Sn5Yb3(001) slab (Cmcm) by DFT (r2SCAN) -> specific surface energy 0.73 J/m²
Sc12Ni6In (Im-3), (411) surface by DFT (r2SCAN) (remark: perhaps lowered by a distortion) -> specific surface energy 1.48 J/m²
ordered In0.75Ga0.25Bi(310) slab (P-43m) by r²SCAN+rVV10 -> specific surface energy 0.50 J/m²
ordered NiGe0.75Si0.25(102) slab (P21/m), NM calculation by DFT (r2SCAN) -> specific surface energy 1.62 J/m²
Ir2Mg3P2(20-1) slab (C2/m) by DFT (r2SCAN) -> specific surface energy 0.63 J/m²
PdNa2S2(010) slab (Cmc21) by r²SCAN+rVV10 -> specific surface energy 0.70 J/m²
NaTl (Cmcm), (001) surface by r²SCAN+rVV10 -> specific surface energy 0.41 J/m²
Sn5O6(90-2) slab (P21/c) by r²SCAN+rVV10 -> specific surface energy 0.70 J/m²
chalcopyrite ZnGeSb2(111) slab by DFT-PBEsol -> specific surface energy 0.62 J/m²
FeMnLa3S7(11-21) slab (P63) by DFT (r2SCAN) (remark: may be polar) -> specific surface energy 0.72 J/m²
Na3Cu2FeO6 (C2/m), (131) surface by r²SCAN+U -> specific surface energy 0.70 J/m²
Tl4AuDy5(111) slab (P4/mmm) by DFT (r2SCAN) -> specific surface energy 0.95 J/m²
Sn3Ag2Ca3(021) slab (Cmcm) by DFT (r2SCAN) -> specific surface energy 0.79 J/m²
TlIrSm4(111) slab (F-43m) by DFT (r2SCAN) -> specific surface energy 0.99 J/m²
SnZnLi2Se4(001) slab (I-42m) by r²SCAN+rVV10 -> specific surface energy 0.53 J/m²
Fe6LiGe4(01-12) slab (R-3m) by DFT (r2SCAN) -> specific surface energy 1.34 J/m²